* KH2C10O8S4 (space group P-1): DFT (r2SCAN) average Bader volume of K 20.7 Å³, average Bader volume of H 1.2 Å³, average Bader volume of C 8.0 Å³, average Bader volume of O 18.0 Å³, average Bader volume of S 22.3 Å³
* rhombohedral CaScMg2Au4 (space group R-3m): DFT (r2SCAN) average Bader volume of Ca 12.6 Å³, average Bader volume of Sc 10.6 Å³, average Bader volume of Mg 6.4 Å³, average Bader volume of Au 30.1 Å³
* Ag(C2H6N2S)(CN) (space group P-1): r2SCAN+rVV10 average Bader volume of Ag 21.3 Å³, average Bader volume of C 9.4 Å³, average Bader volume of N 17.1 Å³, average Bader volume of H 4.7 Å³, average Bader volume of S 25.1 Å³
* monoclinic SrCd2CoF8 (space group P2/m): r2SCAN+U average Bader volume of Sr 15.4 Å³, average Bader volume of Cd 13.8 Å³, average Bader volume of Co 9.9 Å³, average Bader volume of F 13.0 Å³